DFT results

AgAuMgZr (F-43m, #216), Zr_Mg^× center, supercell size: 32 atoms; DFT-HSE06; average DOS within approximately ±0.4 eV of the Fermi level: 0.443 states/eV per atom
ordered Hf1.5Zr1.5CN2 (P3m1, #156), O_C center (next to 6 Zr), 1/6 substitution; rMS-RPBEl; average DOS within approximately ±0.4 eV of the Fermi level: 0.263 states/eV per atom